First-principles data

With DFT-PBEsol, we obtain for Cd(Sn) in A15 Ta3Sn (1 in 8) a density of states within about 0.4 eV of the Fermi energy of 1.044 states/eV per atom. Calculations on a monoclinic TiSi3C4(010) slab in Cm, No. 8 (4.7 Å film) with DFT-r2SCAN yield an E_vac − E_CBM of 4.4 eV. With SCAN+rVV10, we obtain for a 2D sheet of monoclinic Sn2ZrF8 (tin zirconium fluoride) in C2/m, No. 12 (1 layer) (remark: doubtful: it includes the strain energy of another functional's geometry) an enthalpy of formation of -3.1 eV/atom. With vdW-DF2, we obtain for Li substituting for Al in chalcopyrite CuAlSe2 in I-42d (1 in 8) (remark: doubtful: it includes the strain energy of another functional's geometry) a substitution energy E_sub of 0.5 eV. Calculations on an orthorhombic Pt2GeBi(010) slab in Pbcm, No. 57 (3.6 Å film) with DFT-r2SCAN yield a density of states within about 0.2 eV of the Fermi energy of 0.673 states/eV per atom. Calculations on Ag(Ge) in stannite-type Cu2ZnGeS4 (1 in 4) with SevenNet-0 (machine-learned potential) yield a substitution energy E_sub of 1.8 eV. Calculations on neutral Si(Fe) in tetragonal CaFeNiSi2 (calcium iron nickel silicide) in I-4m2, No. 119 (45-atom cell) with DFT-PBEsol yield a density of states within about 0.4 eV of the Fermi energy of 0.570 states/eV per atom. With WC, we obtain for orthorhombic ordered Ga0.5Al0.5Sb in C222, No. 21 a calculated max. energy gap near E_F of 0.679 eV and a calculated ε(lowest unoccupied) − ε(highest occupied) of 0.679 eV. With optPBE-vdW, we obtain for Pd(Au) (site 1 of 3) in orthorhombic PtAu3 intermetallic in Pmm2, No. 25 (1 in 24) a substitution energy E_sub of -0.3 eV. With DFT-HSE06, we obtain for a hexagonal ScPo(11-20) slab in P63/mmc, No. 194 (8.0 Å film) a calculated minimum vertical band gap of 0.530 eV. With DFT-HSE06, we obtain for the (110) surface plane of orthorhombic NbPdSi (niobium palladium silicide) in Pnma, No. 62 (4.9 Å film) a density of states within about 0.2 eV of the Fermi energy of 0.392 states/eV per atom. With DFT-r2SCAN, we obtain for a neutral Mg-on-Eu antisite in EuMg2Sb2 in P-3m1 (30-atom cell) (remark: doubtful) a density of states within about 0.4 eV of the Fermi energy of 1.142 states/eV per atom.